First-principles data

Formula & Symmetry & Case & Theory & Result \\
\hline
Sc$_{3}$As$_{2}$S & Immm & at 20 GPa & PET-MAD-S 1.6 (machine-learned potential) & lowest optical phonon at the zone centre (negative if imaginary) 94.85 cm⁻¹ \\
NaMoTl$_{2}$F$_{6}$ & Fm-3m & - & HSE & lowest optical phonon at the zone centre (negative if imaginary) 23.06 cm⁻¹ \\
In$_{4}$NAs$_{3}$ & P3m1 & at 4.5 GPa & GGA-PBEsol & lowest optical phonon at the zone centre (negative if imaginary) 23.18 cm⁻¹ \\
trigonal barium silicide & - & +1.5% (10-10) biaxial strain & HSEsol & lowest optical phonon at the zone centre (negative if imaginary) 138.9 cm⁻¹ \\
Pd$_{2}$AgAs & Fm-3m & - & GAM & lowest optical phonon at the zone centre (negative if imaginary) 116.0 cm⁻¹ \\
MgHg$_{2}$Se$_{2}$Te & Cmc2$_{1}$ & - & PET-OMat-S (machine-learned potential) & lowest optical phonon at the zone centre (negative if imaginary) 11.46 cm⁻¹; mean lattice thermal conductivity at 300 K 0.481 W/(m K); mean lattice thermal conductivity at 300 K with a single isotope of each element 0.485 W/(m K) \\
Mg4RhAg & P4/mmm & at 4.5 GPa & GGA-PBEsol & lowest optical phonon at the zone centre (negative if imaginary) 76.74 cm⁻¹ \\
fergusonite YNbO4 & C2/c & - & r²SCAN & lowest optical phonon at the zone centre (negative if imaginary) 132.0 cm⁻¹; mean lattice thermal conductivity at 300 K 5.027 W/(m K); mean lattice thermal conductivity at 300 K with a single isotope of each element 5.030 W/(m K) \\
Sr$_{2}$InO$_{3}$Cl & P4/nmm & - & GGA-PBEsol & lowest optical phonon at the zone centre (negative if imaginary) -75.90 cm⁻¹; mean electronic relative permittivity 3.933; long-wavelength refractive index (mean over directions) 1.983; birefringence (extraordinary less ordinary index) -0.006 \\
RbCa$_{2}$TaO$_{5}$ & Immm & - & HSE & lowest optical phonon at the zone centre (negative if imaginary) 93.99 cm⁻¹ \\
VCoGe & P6$_{3}$/mmc & -1.6% (0001) biaxial strain & PET-OMAD-S (machine-learned potential) & lowest optical phonon at the zone centre (negative if imaginary) 87.01 cm⁻¹ \\
InBr$_{2}$Cl & P1 & - & r²SCAN+D3(BJ) & lowest optical phonon at the zone centre (negative if imaginary) 58.08 cm⁻¹ \\
La$_{4}$S$_{2}$TeSeH$_{4}$ & C2/m & - & GGA-PBEsol & lowest optical phonon at the zone centre (negative if imaginary) 82.50 cm⁻¹; mean electronic relative permittivity 8.570; long-wavelength refractive index (mean over directions) 2.928 \\
In$_{2}$Ga$_{2}$AlAs$_{5}$ & I-4m2 & -0.8% (001) biaxial strain & PET-OMat-S (machine-learned potential) & lowest optical phonon at the zone centre (negative if imaginary) 45.03 cm⁻¹ \\
Cs$_{2}$AgBr & P4/mmm & - & GGA-PBEsol & lowest optical phonon at the zone centre (negative if imaginary) 39.63 cm⁻¹; mean electronic relative permittivity 5.112; long-wavelength refractive index (mean over directions) 2.261 \\
Rb$_{2}$LaAgI$_{6}$ & P-3m1 & - & r²SCAN+D4 & lowest optical phonon at the zone centre (negative if imaginary) -26.60 cm⁻¹; mean electronic relative permittivity 3.660; long-wavelength refractive index (mean over directions) 1.913; birefringence (extraordinary less ordinary index) 0.035 \\
SrTiSi2O7 & Cmcm & +1.5% uniaxial strain along [001], other dimensions held & r²SCAN & lowest optical phonon at the zone centre (negative if imaginary) 71.97 cm⁻¹; mean electronic relative permittivity 3.071; long-wavelength refractive index (mean over directions) 1.752 \\
Cd2Hg2ZnS5 & R3m & -1.5% biaxial strain in the (0001) plane & r²SCAN & lowest optical phonon at the zone centre (negative if imaginary) 17.59 cm⁻¹ \\
SrMg2H6 & P-31m & - & PET-MAD-S 1.6 (machine-learned potential) & lowest optical phonon at the zone centre (negative if imaginary) 94.34 cm⁻¹ \\
ScRh$_{2}$Si$_{2}$ & I4/mmm & - & vdW-DF2 & lowest optical phonon at the zone centre (negative if imaginary) 109.5 cm⁻¹ \\
CsRbLi$_{2}$S$_{2}$ & P4mm & - & r²SCAN+D3(BJ)-ATM & lowest optical phonon at the zone centre (negative if imaginary) 68.49 cm⁻¹; mean electronic relative permittivity 3.722; long-wavelength refractive index (mean over directions) 1.929; birefringence (extraordinary less ordinary index) -0.035 \\
CdHg$_{2}$Zn$_{3}$Se$_{6}$ & P3m1 & - & Stillinger-Weber (force field) & lowest optical phonon at the zone centre (negative if imaginary) 27.69 cm⁻¹ \\
RbNaTeCl$_{6}$ & P312 & - & r²SCAN & lowest optical phonon at the zone centre (negative if imaginary) 20.50 cm⁻¹; mean electronic relative permittivity 2.764; long-wavelength refractive index (mean over directions) 1.663; birefringence (extraordinary less ordinary index) -0.064 \\
ZrRhPdPt & Pmmm & - & BEEF-vdW & lowest optical phonon at the zone centre (negative if imaginary) 119.3 cm⁻¹ \\